Calculated properties

Co$_{4}$PtNi$_{4}$ [I4/mmm, tetragonal], +2.4% [100] uniaxial strain, lateral dimensions fixed / SevenNet-l3i5 (machine-learned potential) / E$_{strain}$: 7.670 meV per atom / longitudinal stress in uniaxial tension (+) or compression (−): 8.696 GPa